Computed values

orthorhombic Cd2SiGeN4 in P2221, 2 + 2 superlattice | TM (remark: doubtful) | harmonic average of the effective mass of holes over crystal directions: 3.689 m0
BaHOCl in P63mc | r²SCAN+D3(BJ) | harmonic average of the effective mass of holes over crystal directions: 4.004 m0
tetragonal ordered InBr0.5Cl0.5 in P4/mmm, 1 + 1 superlattice | HISS | harmonic average of the effective mass of holes over crystal directions: 0.288 m0
hexagonal bismuth indate in P63/mmc | mBJ | harmonic average of the effective mass of holes over crystal directions: 1.633 m0
orthorhombic ordered AlSe0.5S0.5 in Cmme, 2 + 2 superlattice | TASK | harmonic average of the effective mass of holes over crystal directions: 0.281 m0
tetragonal ordered Ge0.25Si0.75 in I-42d | DFT (PBEsol) | harmonic average of the effective mass of holes over crystal directions: 0.187 m0
fergusonite lutetium niobate | DFT (PBEsol) | harmonic average of the effective mass of holes over crystal directions: 1.740 m0
rhombohedral CsRbKCu3AsP in R3m, 2 + 2 superlattice | r2SCAN meta-GGA | harmonic average of the effective mass of holes over crystal directions: 1.433 m0